Calculated properties

Formula & Symmetry & System & Theory & Remark & Result \\
\hline
zincite (zinc oxide) & - & Ga substitutional on Zn adjacent to the Zn vacancy ($\mathrm{Ga_{Zn}}$–$\mathrm{V_{Zn}}$), spin state with total moment 1 μB for defect charge 0 and 0 μB for defect charge -1 & DD-r²SCAN & - & E(0/-1) - E$_{VBM}$ 1.31 eV; E$_{CBM}$ - E(0/-1) 2.04 eV \\
beta-silicon nitride & P6$_3$/m & Hf substitutional on Si adjacent to a Mg substitutional on Si ($\mathrm{Hf_{Si}}$–$\mathrm{Mg_{Si}}$), spin state with total moment 1 μB for defect charge -1 and 0 μB for defect charge -2 & DFT-r2SCAN & this method missed its lab check & E(-1/-2) - E$_{VBM}$ 1.02 eV; E$_{CBM}$ - E(-1/-2) 3.97 eV \\
rutile germanium dioxide & P4$_2$/mnm & Fe substitutional on Ge ($\mathrm{Fe_{Ge}}$), lowest-energy configuration for each charge state & DD-r²SCAN & not checked against measurements & E(+1/0) - E$_{VBM}$ 0.69 eV; pressure dependence of the (+1/0) level above E$_V$, d(E$_T$ − E$_V$)/dP -7 meV/GPa; pressure coefficient of the energy separation from the (+1/0) level up to the CBM 59 meV/GPa \\
monoclinic ordered In$_{0.125}$Al$_{0.875}$N & Cm & Re substitutional on In ($\mathrm{Re_{In}}$), ordered phase of the alloy & G0W0 from r²SCAN + r²SCAN relaxation energies & spin-orbit coupling matters here, and is left out; less sure for a partly filled d or f shell; the host's gap may be too narrow; not converged with the cell's size; not checked against measurements & E(+1/0) - E$_{VBM}$ 3.56 eV \\
monoclinic HfO2 & P21/c & S on O's site next to interstitial H, on the O site with 3 Hf neighbours at a mean 2.08 Å, net spin 1 μB at charge 0 and 0 μB at charge -1 & DFT-HSE06 & one charge is never the lowest (negative U) & E(0/-1) - E$_{VBM}$ 2.77 eV; E$_{CBM}$ - E(0/-1) 2.95 eV \\
cubic ordered Mg$_{0.125}$Zn$_{0.875}$Se & F-43m & Fe interstitial defect ($\mathrm{Fe_{i}}$), ordered phase of the alloy & DD-RSH-CAM & a lower state may be missing; less sure for a partly filled d or f shell; this method missed its lab check & E(+2/+1) - E$_{VBM}$ 2.41 eV; E$_{CBM}$ - E(+2/+1) 0.79 eV \\
anatase titanium dioxide & - & Ni substitutional on Ti ($\mathrm{Ni_{Ti}}$), spin state with total moment 0 μB for defect charge 0 and 1 μB for defect charge -1 & DFT-r2SCAN & the same atoms are lower as another defect; this method missed its lab check & E(0/-1) - E$_{VBM}$ 0.98 eV; E$_{CBM}$ - E(0/-1) 1.55 eV \\
tetragonal ordered Ga$_{0.5}$Al$_{0.5}$Sb & P-4m2 & Be substitutional on Ga ($\mathrm{Be_{Ga}}$), ordered phase of the alloy & DD-RSH-CAM + a hydrogenic model with r²SCAN's band mass & spin-orbit coupling matters here, and is left out; this method missed its lab check & E(0/-1) - E$_{VBM}$ 0.02 eV; E$_{CBM}$ - E(0/-1) 1.14 eV \\
cristobalite-like germanium diselenide & I-42d & Li substitutional on Ge ($\mathrm{Li_{Ge}}$) & DFT-HSE06 & a charge may not be stable; the host's gap may be too narrow & E(+1/0) - E$_{VBM}$ 0.76 eV; E$_{CBM}$ - E(+1/0) 1.69 eV; E(0/-1) - E$_{VBM}$ 0.83 eV; E$_{CBM}$ - E(0/-1) 1.62 eV \\
zinc-blende gallium arsenide & F-43m & Mg substitutional on Ga adjacent to the As vacancy ($\mathrm{Mg_{Ga}}$–$\mathrm{V_{As}}$), lowest-energy configuration for each charge state & DFT-HSE06 & the spin is unsure & E(-1/-2) - E$_{VBM}$ 1.07 eV; pressure dependence of the (-1/-2) level above E$_V$, d(E$_T$ − E$_V$)/dP -18 meV/GPa; pressure coefficient of the energy separation from the (-1/-2) level up to the CBM 135 meV/GPa \\
2H-tungsten diselenide & - & Mo interstitial defect ($\mathrm{Mo_{i}}$) & DFT-HSE06 & a lower state may be missing; less sure for a partly filled d or f shell; this method missed its lab check & E(+2/+1) - E$_{VBM}$ 0.47 eV; E$_{CBM}$ - E(+2/+1) 1.04 eV; E(+1/0) - E$_{VBM}$ 1.24 eV; E$_{CBM}$ - E(+1/0) 0.27 eV \\
cubic ordered Mg$_{0.25}$Zn$_{0.75}$Se & P-43m & Fe interstitial defect ($\mathrm{Fe_{i}}$), ordered phase of the alloy & DD-RSH-CAM & a lower state may be missing; less sure for a partly filled d or f shell; this method missed its lab check & E(+2/+1) - E$_{VBM}$ 2.46 eV; E$_{CBM}$ - E(+2/+1) 0.91 eV \\
zinc-blende boron arsenide & - & Cr substitutional on B ($\mathrm{Cr_{B}}$), lowest-energy configuration for each charge state & DFT-r2SCAN & not checked against measurements & E(+1/0) - E$_{VBM}$ 0.29 eV; pressure dependence of the (+1/0) level above E$_V$, d(E$_T$ − E$_V$)/dP 1 meV/GPa; pressure coefficient of the energy separation from the (+1/0) level up to the CBM -8 meV/GPa \\
zinc-blende ZnS & F-43m & Ti substitutional on Zn ($\mathrm{Ti_{Zn}}$) & DFT-HSE06 & less sure for a partly filled d or f shell; the host's gap may be too narrow; this method missed its lab check & E(+2/+1) - E$_{VBM}$ 0.61 eV; E$_{CBM}$ - E(+2/+1) 2.77 eV; E(+1/0) - E$_{VBM}$ 1.88 eV; E$_{CBM}$ - E(+1/0) 1.49 eV \\
single Sr atom inserted into the a-Si:H network at 10 at.% H & - & ground-state site in each structural model, averaged over models & PBEsol on r²SCAN geometries & not checked against measurements; a learned potential made the glass; this method may prefer other sites; a charge between them is left out, as it didn't stay on the guest & E(+2/0) - E$_{VBM}$ 0.38 eV \\
diamond cubic silicon & Fd-3m & C on a lattice site adjacent to Zn on a lattice site ($\mathrm{C_{Si}}$–$\mathrm{Zn_{Si}}$), lowest-energy configuration for each charge state & DD-r²SCAN & the spin is unsure & E(0/-1) - E$_{VBM}$ 0.33 eV; pressure dependence of the (0/-1) level above E$_V$, d(E$_T$ − E$_V$)/dP -7 meV/GPa; pressure coefficient of the energy separation from the (0/-1) level up to the CBM -10 meV/GPa \\
alpha-quartz silica & - & C substitutional on O adjacent to a K interstitial defect ($\mathrm{C_{O}}$–$\mathrm{K_{i}}$), N↑ − N↓ equivalent to 2 μB at q = +1 and 1 μB at q = 0, higher-lying local minimum at q = 0 & DD-r²SCAN & - & E(+1/0) - E$_{VBM}$ 6.01 eV; E$_{CBM}$ - E(+1/0) 4.57 eV \\
4H-silicon carbide & - & B substitutional on C adjacent to a Mg substitutional on Si ($\mathrm{B_{C}}$–$\mathrm{Mg_{Si}}$), cubic-like C and Si lattice sites, q = +1: m$_{tot}$ = 2 μ_B, q = 0: m$_{tot}$ = 1 μ_B, metastable geometry used for q = 0 & DFT-HSE06 & one charge is never the lowest (negative U) & E(+1/0) - E$_{VBM}$ 2.34 eV; E$_{CBM}$ - E(+1/0) 0.80 eV \\
cubic yttrium oxide & Ia-3 & Al substitutional on Y ($\mathrm{Al_{Y}}$), Y site type: 6 × O at mean 2.28 Å, spin polarization 0 μB at q = 0 and 1 μB at q = -1 & HISS & this method missed its lab check & E(0/-1) - E$_{VBM}$ 6.01 eV; E$_{CBM}$ - E(0/-1) 0.41 eV \\
cubic dysprosium oxide & Ia-3 & Na substitutional on Dy ($\mathrm{Na_{Dy}}$), lattice site of multiplicity 8 and Wyckoff letter a, bonded to 6 O, bond lengths averaging 2.28 Å & DD-RSH-CAM & the host's gap may be too wide; 4f levels left out & E(+3/+2) - E$_{VBM}$ 0.93 eV; E$_{CBM}$ - E(+3/+2) 5.79 eV; E(+2/-1) - E$_{VBM}$ 1.92 eV; E$_{CBM}$ - E(+2/-1) 4.81 eV; E(-1/-2) - E$_{VBM}$ 2.29 eV; E$_{CBM}$ - E(-1/-2) 4.43 eV \\
ceria (CeO$_2$) & Fm-3m & C substitutional on O ($\mathrm{C_{O}}$) & r²SCAN with HSE06 band edges & a charge may not be stable; r2SCAN misplaces the host's 4f levels; an unsure finite-size correction; the host's gap may be too narrow & E(+6/+4) - E$_{VBM}$ 2.52 eV; E$_{CBM}$ - E(+6/+4) 1.11 eV \\
beta-Ga2O3 & C2/m & interstitial O, net spin 0 μB at charge 0 and 1 μB at charge -1, in a metastable form at charge 0 & DD-r²SCAN & one charge is never the lowest (negative U) & E(0/-1) - E$_{VBM}$ 4.12 eV; E$_{CBM}$ - E(0/-1) 1.42 eV \\
galena (lead sulfide) & Fm-3m & Si substitutional on S ($\mathrm{Si_{S}}$) & DFT-HSE06 & spin-orbit coupling matters here, and is left out; this method missed its lab check & E(-1/-2) - E$_{VBM}$ 0.12 eV; E$_{CBM}$ - E(-1/-2) 0.69 eV \\
an extra W atom in organosilicate glass (SiCOH) with one methyl group to three Si & - & mean over cells' lowest sites & PBEsol on r²SCAN geometries & not checked against measurements; the glass is a bond-switching model & E(+2/+1) - E$_{VBM}$ 1.64 eV; E(+1/0) - E$_{VBM}$ 2.35 eV \\